At the GGA-PBEsol level, the (001) surface of GeSi2N4 in P21/m (13.6 Å film) shows a surface energy σ of 2.06 J m⁻².

At the GGA-PBE level, the (100) surface of Mn2FeGe in Ama2 (6.2 Å film) shows an average nearest-neighbour interatomic distance of 2.496 Å, a slab thickness between the outermost nuclei of 4.574 Å and a minimum atomic pair distance r_min of 2.447 Å.

At the SevenNet-l3i5+D3(BJ) (machine-learned potential) level, the point defect Ga_{Cd} in ordered Cd0.5Hg0.5S in P-4m2, tetragonal (1 in 8) shows a substitution energy of -0.24 eV.

According to r2SCAN+rVV10, a sheet of WSTe in Pm (1 layer) (remark: doubtful) has a near-Fermi-level density of states (DOS, window half-width ≈ 0.2 eV) of 0.132 states/eV per atom.

According to HSE06@PBE, ordered Mg0.5Zn0.5Cl2 in C2/m, monoclinic has a calculated min. direct gap of 5.915 eV.

At the GGA-PBE level, ordered CdS0.2Se0.4Te0.4 in R3m, rhombohedral shows a lattice parameter a of 4.466 Å and a length of lattice vector c of 54.75 Å.

At the PET-OMat-S (machine-learned potential) level, Hg4TeS3 in P-43m shows a K0 of 44 GPa.

At the PET-OMat-S (machine-learned potential) level, the (10-10) surface of GaSn in P63/mmc (7.6 Å film) shows a surface energy σ of 0.43 J m⁻².

At the GGA-PBEsol level, ordered In0.8Al0.2P0.4As0.6 in C2, monoclinic shows a ΔEf of -0.26 eV/atom.

According to r²SCAN, K2PbP3 in R-3m has a ΔEf of 0.00 eV/atom.

At the PW91 level, a (001) slab of C54-Si2Ti (6.3 Å film) shows a near-Fermi-level density of states (DOS, window half-width ≈ 0.2 eV) of 0.863 states/eV per atom.

At the GGA-PBEsol level, WNbO4 in Cmmm shows a mean atomic volume of 11.3 A^3/atom.